Simulation summary

In-Ga-Zn oxide (amorphous, 1:2:1 metal atomic ratio), O atom (bonded to 3 Ga and 1 Zn; to 3 Ga without the defect; 2.39 Å from the defect) at an O vacancy (charge +2; the missing O was bonded to 2 Ga and 2 Zn; nearest metals Ga at 2.1 Å, Zn at 2.2 Å, Zn at 2.5 Å, Ga at 2.6 Å and Ga at 3.4 Å); r2SCAN (remark: not checked against measurements; a learned potential made the glass; without the cell's charged background, about 0.2 eV higher per unit of positive charge; with the core hole its sign may differ); initial-state O 1s binding-energy shift (relative to its element's mean in the defect-free film): 0.80 eV; initial-state O 1s binding-energy shift (relative to the same atom without the defect): 0.71 eV
amorphous Ga-Zn oxide (Ga:Zn = 1:1), O atom (bonded to 1 Ga and 3 Zn; to 1 Ga and 2 Zn without the defect; 2.71 Å from the defect) at interstitial H (charge +1; as a hydroxyl; nearest metals Ga at 2.3 Å, Zn at 2.4 Å, Zn at 2.5 Å, Ga at 2.7 Å and Ga at 2.8 Å); r2SCAN (remark: not checked against measurements; a learned potential made the glass; without the cell's charged background, about 0.2 eV higher per unit of positive charge; with the core hole its sign may differ); initial-state O 1s binding-energy shift (relative to its element's mean in the defect-free film): 0.43 eV; initial-state O 1s binding-energy shift (relative to the same atom without the defect): 0.16 eV
In-Ga-Zn oxide (amorphous, 2:1:3 metal atomic ratio), O atom (bonded to 1 In, 2 Ga and 1 Zn; 3.56 Å from the defect) at an O vacancy (charge +2; the missing O was bonded to 1 In, 1 Ga and 2 Zn; nearest metals Zn at 2.1 Å, Zn at 2.3 Å, In at 2.4 Å, Ga at 2.4 Å and Zn at 3.3 Å); r2SCAN (remark: not checked against measurements; a learned potential made the glass; without the cell's charged background, about 0.2 eV higher per unit of positive charge; with the core hole its sign may differ); initial-state O 1s binding-energy shift (relative to its element's mean in the defect-free film): 1.02 eV; initial-state O 1s binding-energy shift (relative to the same atom without the defect): 0.35 eV
amorphous In-Ga mixed oxide with a molar In-to-Ga ratio of 2:1, O atom (bonded to 3 In and 1 Ga; 3.17 Å from the defect) at interstitial H (charge +1; as a hydroxyl; nearest metals In at 2.6 Å, Ga at 2.6 Å, In at 2.7 Å, In at 2.8 Å and In at 3.5 Å); r2SCAN (remark: not checked against measurements; a learned potential made the glass; without the cell's charged background, about 0.2 eV higher per unit of positive charge; with the core hole its sign may differ); initial-state O 1s binding-energy shift (relative to its element's mean in the defect-free film): 0.01 eV; initial-state O 1s binding-energy shift (relative to the same atom without the defect): 0.01 eV
In-Ga-Zn oxide (amorphous, 4:1:1 metal atomic ratio), O atom (bonded to 2 In and 1 Ga; 3.12 Å from the defect) at interstitial H (charge -1; as a hydroxyl; nearest metals Zn at 2.4 Å, In at 2.7 Å, In at 3.1 Å, Ga at 3.1 Å and Ga at 3.2 Å); r2SCAN (remark: not checked against measurements; a learned potential made the glass; it may ionize in a larger cell; metals trap two of the electrons, and in HSE06 such forms are almost never as stable as charge +1; includes a lasting rearrangement of the glass; without the cell's charged background, about 0.2 eV higher per unit of positive charge; with the core hole its sign may differ); initial-state O 1s binding-energy shift (relative to its element's mean in the defect-free film): -0.03 eV; initial-state O 1s binding-energy shift (relative to the same atom without the defect): 0.15 eV
In-Ga-Zn oxide (amorphous, 2:3:1 metal atomic ratio), O atom (bonded to 2 In, 1 Ga and 1 Zn; 3.67 Å from the defect) at interstitial H (charge -1; as a hydroxyl; nearest metals Ga at 2.3 Å, Zn at 2.5 Å, In at 2.6 Å, Ga at 3.1 Å and In at 3.1 Å); r2SCAN (remark: not checked against measurements; a learned potential made the glass; metals trap two of the electrons, and in HSE06 such forms are almost never as stable as charge +1; includes a lasting rearrangement of the glass; without the cell's charged background, about 0.2 eV higher per unit of positive charge; with the core hole its sign may differ); initial-state O 1s binding-energy shift (relative to its element's mean in the defect-free film): 0.40 eV; initial-state O 1s binding-energy shift (relative to the same atom without the defect): -0.01 eV
In-Ga-Zn oxide (amorphous, 2:1:2 metal atomic ratio), O atom (bonded to 1 In, 1 Ga and 1 Zn; 2.61 Å from the defect) at interstitial H (charge -1; as H on metal; nearest metals In at 1.8 Å, Zn at 1.9 Å, Ga at 2.7 Å, Zn at 2.8 Å and In at 3.6 Å); r2SCAN (remark: not checked against measurements; a learned potential made the glass; usually not the lowest form at this charge; includes a lasting rearrangement of the glass; without the cell's charged background, about 0.2 eV higher per unit of positive charge; with the core hole its sign may differ); initial-state O 1s binding-energy shift (relative to its element's mean in the defect-free film): -0.55 eV; initial-state O 1s binding-energy shift (relative to the same atom without the defect): -0.13 eV
amorphous In-Ga mixed oxide with a molar In-to-Ga ratio of 1:2, O atom (bonded to 2 In and 2 Ga; 2.89 Å from the defect) at interstitial H (charge +1; as a hydroxyl; nearest metals Ga at 2.3 Å, In at 2.4 Å, In at 2.6 Å, Ga at 2.7 Å and In at 2.9 Å); r2SCAN (remark: not checked against measurements; a learned potential made the glass; without the cell's charged background, about 0.2 eV higher per unit of positive charge; with the core hole its sign may differ); initial-state O 1s binding-energy shift (relative to its element's mean in the defect-free film): 0.34 eV; initial-state O 1s binding-energy shift (relative to the same atom without the defect): -0.03 eV